Computed values

reaction Ru(C2H5)Cp(CO)2* + O* → Ru(CH3CH)Cp(CO)2* + OH* on Ru(10-11) by r2SCAN+rVV10//rev-vdW-DF2 (remark: this method puts whole depositions too far uphill) -> ΔE_r (each adsorbed species calculated separately) -0.82 eV
elementary step SiHCl* + * → SiCl* + H* on Mo(110) by rev-vdW-DF2 (remark: not checked against measurements) -> ΔE_r (each adsorbed species calculated separately) -0.47 eV